Computed values

| compound | symmetry | case | theory | remark | result |
|---|---|---|---|---|---|
| orthorhombic Al2Sr5F16 | Ccce, #68 | - | HSE06 | - | ε∞ 2.04; refractive index n 1.43; linear birefringence 0.009; sub-gap reflectivity R 0.031; optical polarizability 20.2 Å³ per formula unit |
| trigonal erbium oxyselenide (Er2O2Se) | P-3m1, #164 | at 300 K | r2SCAN | - | lattice thermal conductivity along the a axis 18 W m⁻¹ K⁻¹; b-direction phonon thermal conductivity kph 18 W m⁻¹ K⁻¹; lattice thermal conductivity κl in the c direction 11 W m⁻¹ K⁻¹ |
| pyroxene NaGe2VO6 | - | at 600 K | r²SCAN+U | - | phonon frequency below which 50% of the heat is carried 72 cm-1; phonon frequency below which 90% of the heat is carried 239 cm-1 |
| tetragonal CuBaSeF | P4/nmm, #129 | hole-type charge carriers | r²SCAN with spin–orbit coupling | - | (PF/τ)_max (300 K) 10 ×10¹⁰ W/(m K² s); (PF/τ)_max (600 K) 24 ×10¹⁰ W/(m K² s); (PF/τ)_max (900 K) 34 ×10¹⁰ W/(m K² s) |
| caesium silver antimony chloride double perovskite | - | - | r²SCAN+rVV10 and r²SCAN | - | Frohlich constant for electrons 2.08; Eb (electron polaron) 53 meV; electron polaron effective mass 0.54 mₑ; Fröhlich polaron coupling constant for holes 2.34; binding energy of the hole polaron 60 meV; h⁺ polaron eff. mass 0.70 mₑ |
| Mn23C6 | Fm-3m | - | r2SCAN | - | maximum phonon wavenumber 541 cm-1; mean phonon frequency 272 cm-1; Debye temperature from the first moment of the phonon density of states 522 K; widest gap in the phonon density of states 66 cm-1; phonon zero-point energy EZP 50.6 meV atom⁻¹; specific heat at constant volume at 298 K 0.463 J/g·K |
| orthorhombic FeSeS | Pmn2_1, #31 | - | r2SCAN | without LO-TO splitting | highest Γ-point phonon frequency 405 cm-1 |
| rhombohedral TbTlSe2 | R-3m, #166 | - | r²SCAN with spin–orbit coupling | - | intrinsic carrier concentration ni at T = 900 K 1.6e+16 cm⁻³ |
| tetragonal ordered CaGe0.5Si0.5N2 | I-4, #82 | - | r2SCAN | - | percent expansion of the a axis for 1% volume expansion 0.09; axial strain εc (%) at a volume strain of 1% 0.81 |
| SnInCuS4 thiospinel | Imma, #74 | hole-type charge carriers | r²SCAN with spin–orbit coupling | The undoped crystal's own electrons and holes change the coefficient by 10 μV/K or more up to 10¹⁸ per cm³ at 600 K and up to 10¹⁹ at 900 K, and the second set's often at heavier doping and lower temperature too. Those values, of which some even have their sign reversed, hang on the gap, and on giving electrons and holes the same relaxation time. r2SCAN usually makes a gap too narrow. HSE06 gives these bands a gap of 1.32 eV | S (300 K, doping 1e+18 cm⁻³) 722 μV/K; S (300 K, doping 1e+19 cm⁻³) 524 μV/K; S (300 K, doping 1e+20 cm⁻³) 328 μV/K; S (300 K, doping 1e+21 cm⁻³) 139 μV/K |
| GaSbO4 | I41md | - | r2SCAN | - | max. polar LO freq. 779 cm-1 |
| monoclinic C16H14K2N6O5 | C2, #5 | electrons in the conduction band | r²SCAN with spin–orbit coupling | The electrons are so heavy that they may hop rather than move in bands, which the calculation assumes | S (600 K, doping 1e+18 cm⁻³) -676 μV/K; S (600 K, doping 1e+19 cm⁻³) -477 μV/K; S (600 K, doping 1e+20 cm⁻³) -279 μV/K; S (600 K, doping 1e+21 cm⁻³) -82 μV/K |